compound & space group & system & method & average DOS within approximately ±0.4 eV of the Fermi level [states/eV per atom] \\
\hline
epsilon-tantalum nitride & P$\bar{6}$2m & point defect La$_{\mathrm{Ta}}$ (6-fold site), 1 in 18 & DFT (PBEsol) & 0.139 \\
Cu$_{4}$Ti$_{3}$Si$_{2}$ & P$\bar{6}$2m & point defect Ti$_{\mathrm{Cu}}^{0}$ (9-fold site), 27-atom cell & r2SCAN meta-GGA & 0.618 \\
CsCl-type RhAl & - & Bi substituting for Al, 1 in 16 & TM & 0.495 \\
Sr$_{4}$Ba$_{3}$ & I4/mmm & - & r2SCAN meta-GGA & 1.423 \\
PdScP & P31m & point defect Sc$_{\mathrm{Pd}}^{0}$, 27-atom cell & HSE06 hybrid DFT & 0.301 \\
Au$_{2}$Nb & P6/mmm & - & r2SCAN+SOC & 0.347 \\
WIrO$_{4}$ & I4$_{1}$md & - & vdW-DF-C09 & 0.457 \\
AuRu$_{2}$La$_{5}$ & Fmmm & - & r2SCAN meta-GGA & 0.886 \\